- Zn5STe4 (Imm2): revPBE0 computed smallest direct gap 2.652 eV
- zinc-blende CdTe (F-43m), +1% biaxial strain in the (111) plane: r2SCAN meta-GGA computed smallest direct gap 1.058 eV [experiment: unstrained CdTe (zinc blende, F-43m): band gap 1.5 eV]
- Al6PAs5 (C222): DD-r2SCANH computed smallest direct gap 2.280 eV
- spinel ZnGa2O4 (Fd-3m): r2SCAN meta-GGA computed smallest direct gap 3.417 eV